Relaxed structures from a DFT study of these cases:
- cleavage on the (110) plane of TaN (Fm-3m)
- the (110) surface of TaN (Fm-3m); a cut that shares one atomic plane's atoms between the two sides, with N outermost on one side and Ta on the other

They can include metastable forms, forms that only their symmetry keeps from distorting, and reference structures, such as a clean host or a free molecule. Many lattices were held, and may come from another functional. Learned potentials proposed many of the starting structures, and made any amorphous part.

A slab (10 N and 10 Ta atoms), relaxed in r2SCAN with the first 4 atoms held:
20
Lattice="3.1084 0 0 0 4.3959 0 0 0 26.5" pbc="T T F"
N 1.554 0 12.467
Ta 1.554 2.198 12.467
Ta 0 0 14.021
N 0 2.198 14.021
N 1.554 0 6.129
Ta 1.554 2.198 6.336
Ta 0 0 7.537
N 0 2.198 7.844
N 1.554 0 9.189
Ta 1.554 2.198 9.45
Ta 0 0 10.785
N 0 2.198 10.949
N 1.554 0 15.539
Ta 1.554 2.198 15.702
Ta 0 0 17.037
N 0 2.198 17.299
N 1.554 0 18.644
Ta 1.554 2.198 18.951
Ta 0 0 20.152
N 0 2.198 20.359

A slab (10 N and 10 Ta atoms), relaxed in r2SCAN with the first 6 atoms held:
20
Lattice="3.1084 0 0 0 4.3959 0 0 0 28" pbc="T T F"
N 1.554 0 12.467
Ta 1.554 2.198 12.467
Ta 0 0 14.021
N 0 2.198 14.021
N 1.554 0 15.575
Ta 1.554 2.198 15.575
Ta 1.554 2.198 6.471
Ta 0 0 7.623
N 0 2.198 7.842
N 1.554 0 9.309
Ta 1.554 2.198 9.33
Ta 0 0 10.947
N 0 2.198 10.872
N 0 2.198 17.075
Ta 0 0 17.198
Ta 1.554 2.198 18.674
N 1.554 0 18.783
N 0 2.198 20.045
Ta 0 0 20.65
N 1.554 0 21.706

A slab (10 N and 10 Ta atoms), relaxed in r2SCAN with the first 4 atoms held:
20
Lattice="3.1084 0 0 0 4.3959 0 0 0 26.5" pbc="T T F"
N 1.554 0 12.468
Ta 1.554 2.198 12.468
Ta 0 0 14.022
N 0 2.198 14.022
N 0 0.276 5.907
Ta 0 2.301 6.189
Ta 1.554 0.122 7.362
N 0 3.228 8.015
Ta 1.554 2.343 9.203
N 1.554 0.249 9.558
N 0 2.472 10.808
Ta 0 0.285 10.996
Ta 1.554 1.913 15.494
N 1.554 4.123 15.683
N 0 1.95 16.932
Ta 0 4.252 17.287
N 1.554 3.367 18.475
Ta 0 2.077 19.129
Ta 1.554 4.294 20.301
N 1.554 1.923 20.583

A slab (10 N and 10 Ta atoms), relaxed in r2SCAN with the first 6 atoms held:
20
Lattice="3.1084 0 0 0 4.3959 0 0 0 28" pbc="T T F"
N 1.554 0 12.467
Ta 1.554 2.198 12.467
Ta 0 0 14.021
N 0 2.198 14.021
N 1.554 0 15.575
Ta 1.554 2.198 15.575
N 1.56 4.211 6.426
Ta 1.561 2.002 6.559
Ta 0.005 4.198 7.802
Ta 1.557 2.009 9.24
N 1.557 4.207 9.437
N 0.001 1.912 10.872
Ta 0.003 4.12 10.986
Ta 3.09 0.299 17.115
N 0.01 2.533 17.065
Ta 1.566 2.259 18.618
N 1.542 0.101 18.698
N 0.004 2.325 19.989
Ta 0.019 0.092 20.586
N 1.568 0.106 21.642

A slab (20 N and 20 Ta atoms), relaxed in r2SCAN with the first 12 atoms held:
40
Lattice="3.1084 0 0 0 8.7918 0 0 0 28" pbc="T T F"
N 1.554 0 12.467
Ta 1.554 2.198 12.467
N 1.554 4.396 12.467
Ta 1.554 6.594 12.467
Ta 0 0 14.021
N 0 2.198 14.021
Ta 0 4.396 14.021
N 0 6.594 14.021
N 1.554 0 15.575
Ta 1.554 2.198 15.575
N 1.554 4.396 15.575
Ta 1.554 6.594 15.575
N 1.554 4.2 6.429
N 1.554 8.596 6.429
Ta 1.554 1.992 6.56
Ta 1.554 6.388 6.56
Ta 0 4.189 7.804
Ta 0 8.585 7.804
Ta 1.554 2 9.242
Ta 1.554 6.396 9.242
N 1.554 4.198 9.439
N 1.554 8.594 9.439
N 0 1.907 10.873
N 0 6.303 10.873
Ta 0 4.115 10.986
Ta 0 8.511 10.986
Ta 0 0.303 17.114
N 0 2.537 17.063
Ta 0 4.699 17.114
N 0 6.933 17.063
Ta 1.554 2.268 18.617
Ta 1.554 6.664 18.617
N 1.554 0.109 18.696
N 1.554 4.505 18.696
N 0 2.334 19.988
N 0 6.73 19.988
Ta 0 0.107 20.584
Ta 0 4.502 20.584
N 1.554 0.122 21.64
N 1.554 4.518 21.64

A slab (20 N and 20 Ta atoms), relaxed in r2SCAN with the first 12 atoms held:
40
Lattice="3.1084 0 0 0 8.7918 0 0 0 28" pbc="T T F"
N 1.555 0 12.467
Ta 1.555 2.198 12.467
N 1.555 4.396 12.467
Ta 1.555 6.594 12.467
Ta 0.001 0 14.021
N 0.001 2.198 14.021
Ta 0.001 4.396 14.021
N 0.001 6.594 14.021
N 1.555 0 15.575
Ta 1.555 2.198 15.575
N 1.555 4.396 15.575
Ta 1.555 6.594 15.575
N 0.001 7.417 6.078
N 1.555 4.202 6.422
Ta 1.555 6.276 6.48
Ta 1.555 2.216 6.573
Ta 0.001 8.537 7.783
Ta 0.001 4.195 7.933
Ta 1.555 2.023 9.24
Ta 1.555 6.422 9.252
N 1.555 8.628 9.422
N 1.555 4.229 9.496
N 0.001 1.908 10.883
N 0.001 6.305 10.878
Ta 0.001 4.119 11.005
Ta 0.001 8.515 10.985
Ta 0.001 4.625 17.081
N 0.001 6.623 17.13
Ta 0.001 8.628 17.133
N 0.001 2.17 17.17
N 1.555 4.325 18.466
N 1.555 0.042 18.588
Ta 1.555 2.205 18.816
Ta 0.001 4.746 19.852
N 0.001 2.739 20.224
Ta 1.555 7.903 20.382
N 1.555 5.976 20.503
N 0.001 8.497 21.382
Ta 0.001 1.672 21.914
N 1.555 2.091 22.901

A slab (20 N and 20 Ta atoms), relaxed in r2SCAN with the first 12 atoms held:
40
Lattice="3.1084 0 0 0 8.7918 0 0 0 28" pbc="T T F"
N 1.555 0 12.467
Ta 1.555 2.198 12.467
N 1.555 4.396 12.467
Ta 1.555 6.594 12.467
Ta 0.001 0 14.021
N 0.001 2.198 14.021
Ta 0.001 4.396 14.021
N 0.001 6.594 14.021
N 1.555 0 15.575
Ta 1.555 2.198 15.575
N 1.555 4.396 15.575
Ta 1.555 6.594 15.575
N 0.001 0.769 5.885
Ta 1.555 1.848 6.425
N 1.555 3.984 6.46
Ta 0.001 4.506 7.61
N 0.001 6.54 7.812
Ta 0.001 8.618 7.845
N 0.001 2.241 8.009
N 1.555 4.402 9.279
N 1.555 0.023 9.376
Ta 1.555 6.594 9.419
Ta 1.555 2.25 9.548
Ta 0.001 4.147 10.888
N 0.001 6.277 10.947
Ta 0.001 8.52 10.912
N 0.001 1.876 11.01
Ta 0.001 0.36 17.047
N 0.001 6.921 17.019
Ta 0.001 4.639 17.15
N 0.001 2.482 17.295
Ta 1.555 6.701 18.468
N 1.555 0.197 18.618
N 1.555 4.555 18.684
Ta 1.555 2.387 19.041
Ta 0.001 8.542 20.113
N 1.555 7.076 20.566
Ta 1.555 4.978 20.744
Ta 0.001 2.381 21.278
N 0.001 4.398 21.754

A slab (20 N and 20 Ta atoms), relaxed in r2SCAN with the first 12 atoms held:
40
Lattice="3.1084 0 0 0 8.7918 0 0 0 28" pbc="T T F"
N 1.554 0 12.467
Ta 1.554 2.198 12.467
N 1.554 4.396 12.467
Ta 1.554 6.594 12.467
Ta 0 0 14.021
N 0 2.198 14.021
Ta 0 4.396 14.021
N 0 6.594 14.021
N 1.554 0 15.575
Ta 1.554 2.198 15.575
N 1.554 4.396 15.575
Ta 1.554 6.594 15.575
N 3.014 4.249 6.352
Ta 2.97 2.226 6.71
N 1.433 0.869 6.836
Ta 1.465 4.813 7.389
N 1.529 6.892 7.406
Ta 3.047 8.35 7.821
Ta 1.693 2.141 9.088
N 1.577 4.263 9.439
N 1.54 8.768 9.355
Ta 1.563 6.527 9.549
N 0.005 1.922 10.815
Ta 3.107 8.586 10.906
Ta 0 4.083 10.955
N 0.009 6.274 11.031
N 3.1 6.274 17.01
Ta 0 4.083 17.086
Ta 0.002 8.586 17.136
N 3.104 1.922 17.227
Ta 1.546 6.527 18.493
N 1.532 4.263 18.603
N 1.568 8.768 18.686
Ta 1.416 2.141 18.954
Ta 0.062 8.35 20.221
N 1.58 6.892 20.636
Ta 1.644 4.813 20.653
N 1.676 0.869 21.206
Ta 0.139 2.226 21.332
N 0.095 4.249 21.689
